First-principles data

When polar orthorhombic (Pca21) ZrO2 with La on 6.25% of the cation sites and compensating vacancies on 1.56% of the O sites ((111) film at +2% biaxial strain, one quasi-random Zr30La2O63 cell, single domain, axis 1 the long one and 3 along the polarization as counted from fluorite) is calculated with DFT (LDA) (remark: not checked against measurements), the elastic constant C11 is 313 GPa, the elastic constant C22 is 349 GPa, the elastic constant C33 is 348 GPa, the elastic constant C23 is 116 GPa, the elastic constant C13 is 98 GPa and the elastic constant C12 is 118 GPa.
When the gas-phase dissociative ionization e⁻ + ScH(NHMe)2 → ScH(NHMe)⁺ + NHMe + 2 e⁻ is calculated with ωB97M-V//ωB97X-D3(BJ) (remark: not checked against measurements), the thermochemical threshold energy at 0 K is 10.01 eV.
We ran HSE06 ΔSCF on r²SCAN+rVV10 geometries on a Hf atom (in C6H18HfN3; bonded to 3 N, and to 2 N of the surface) of the adsorbed product of the step N-H* + HfCp(NMe2)3 → N-Hf(NMe2)3* + CpH on Si3N4(0001) (β phase, NH2: 6.0 nm⁻², NH: 6.0 nm⁻²) (surface coverage 0.67 nm⁻²) (remark: not checked against measurements; the product may have lower forms; less sure for a transition metal in a compound) and found that its core-level Hf 4f7/2 binding-energy shift (relative to Hf bonded to 3 N and 5 C in gaseous HfCp(NMe2)3) is -1.23 eV.
When C on O's site next to N on O's site in monoclinic HfO2 in P21/c (charge 0, spin 1/2, on the O site with 4 Hf at a mean 2.20 Å and the O site with 3 Hf at a mean 2.08 Å, about C1 symmetry, nucleus: Hf with 5 O at 2.02 to 2.40 Å, 1 N at 2.09 Å and 1 C at 2.17 Å, 2.17 Å from the atom with the most spin) is calculated with DD-PBE0 on HSE06 geometries (remark: this charge is never the stable one), the net spin on the atom (in its Voronoi cell) is 0.006 electrons.
We ran r²SCAN+rVV10 on AlN (wurtzite), Zn content 8.33% and Ge content 8.33% of cation sites (fully relaxed Al40Zn4Ge4N48 supercell, one special quasi-random structure) and found that its static permittivity perpendicular to c (at fixed strain) is 8.20 and its static permittivity along c (at fixed strain) is 9.60.
When the aqueous equilibrium [Au(H2O)4]³⁺ + SO4²⁻ ⇌ [Au(HSO4)(OH)(H2O)2]⁺ + H2O (ligand, in any protonation state: sulfate) is calculated with ωB97M-V/C-PCM//B3LYP-D4 with no outer waters (remark: the same calculation in ωB97M-V/SMD missed its lab check), the log10 of the binding constant at 25 °C is 50.5.
When Yb-doped rocksalt AlN with 33.3% of the cation sites substituted (fully relaxed Al32Yb16N48 supercell, one special quasi-random structure) is calculated with DFT-PBEsol (remark: not checked against measurements), the lattice constant a is 4.355 Å.
We ran RPBE on rescaled r²SCAN geometries (VASP) on Ga_Au at the ISF on the (111) plane in Au in Fm-3m (vs. its position in the bulk host) (remark: not checked against measurements) and found that its site energy (1.2 Å from the fault's middle, in hexagonal stacking) is -0.034 eV and its site energy (3.6 Å from the fault's middle, in cubic stacking) is -0.011 eV.
We ran PW6B95-D3(BJ)//ωB97X-D3(BJ) on gaseous Co(NH2NH)(acac) (acac: acetylacetonate) (remark: a ground state's spin is unsure) and found that its energy of the doublet relative to the quartet is -0.2 kJ/mol.
We ran PBEsol on HSE06 geometries on the phosphorus self-interstitial in Ga1 P1 (charge 0, spin 1/2, about Cs symmetry, nucleus: P with 4 Ga at 2.33 to 2.37 Å, 4.66 Å from the atom with the most spin, mean of 2 alike) and found that its net spin on the atom (in its Voronoi cell) is 0.031 electrons.
We ran DFT-r2SCAN on a Ga atom (neighbours O at 1.83, 1.91 and 1.93 Å; nearest metal Ga at 3.02 Å; 2.03 Å from the defect) with the most spin in its sphere at an O vacancy holding one H (charge 0; as H on metal; the missing O was bonded to 1 Ga and 3 Zn; nearest metals Ga at 2.0 Å, Zn at 2.0 Å, Zn at 2.3 Å, Zn at 2.6 Å and Ga at 3.5 Å) in amorphous Ga-Zn oxide (Ga:Zn = 1:2) (remark: a learned potential made the glass; this form is never the stable one in HSE06) and found that its net s spin on the atom (in its PAW sphere) is 0.159 electrons, its net p spin on the atom (in its PAW sphere) is 0.113 electrons and its net d spin on the atom (in its PAW sphere) is 0.004 electrons.
When dissociation of adsorbed SiFI2 into SiFI* and I* on Si-terminated NbSi2(10-12) is calculated with harmonic transition-state theory on optB88-vdW//rev-vdW-DF2 (remark: the same calculation in rev-vdW-DF2 missed its lab check on barriers; the saddle has no imaginary mode on a rigid slab; the barrier may be too low, as DFT didn't follow the whole path), the log10 of the forward rate constant in s⁻¹ (200 °C) is 10.1, the log10 of the forward rate constant in s⁻¹ (300 °C) is 10.5, the log10 of the forward rate constant in s⁻¹ (400 °C) is 10.8 and the log10 of the backward rate constant in s⁻¹ (300 °C, per site at unit coverages) is 7.1.